HSE06 predicts that an O vacancy with added H near the interface of SiO2 on Si(001) (5.3 Å into the amorphous SiO2 from interface 1) (remark: one site in one model) has a spin-only total magnetic moment of the supercell, charge state 0 of 1 μ_B, a shortest bond length of the H atom, to Si, charge state 0 of 1.456 Å, a net atomic charge on the H atom from IAO population analysis, charge state 0 of -0.19 e and a largest atomic Hirshfeld spin population, on Si, charge state 0 of 0.62 μ_B.
HSE06 gives an extra oxygen atom in an interstitial position near the boundary between Al₂O₃ (amorphous) and In₂O₃(001) (bixbyite) (2.7 Å into the amorphous Al2O3 from interface 2, bonded to 1 Al + 1 In + 1 O at charge +2, bonded to 3 Al at charge -2) (remark: one site in one model; its depth differs with its charge) a spin-only total magnetic moment of the supercell, charge state +1 of 1 μ_B, an O–O bond length, the shortest bond of the O atom, in charge state +1 of 1.451 Å, a net atomic charge on the O atom from IAO population analysis, charge state +1 of -0.44 e and a largest atomic Hirshfeld spin population, on O, charge state +1 of 0.75 μ_B.
HSE06 gives interstitial O near the interface of amorphous HfO2 on amorphous In2O3 (1.1 Å into the amorphous In2O3 from interface 2, bonded to 2 In + 1 O at charge +2, bonded to 1 Hf + 3 In at charge -2) (remark: one site in one model; its depth differs with its charge) a spin-only total magnetic moment of the supercell, charge state +1 of 1 μ_B, an O–O bond length, the shortest bond of the O atom, in charge state +1 of 1.296 Å, a net atomic charge on the O atom from IAO population analysis, charge state +1 of -0.18 e and a largest atomic Hirshfeld spin population, on O, charge state +1 of 0.48 μ_B.
HSE06 predicts that a Ga-site vacancy near the interface of Al₂O₃ on GaAs(001) terminated by Ga (9.0 Å into the GaAs from interface 2, the lower cation-terminated (001) face of GaAs against Al2O3, at a site bonded to 4 As) (remark: one site in one model; the defect moves or rebonds away from this site) has a spin-only total magnetic moment of the supercell, charge state +1 of 0.00 μ_B and a nearest As–As spacing across the vacancy for q = +1 of 2.47 Å.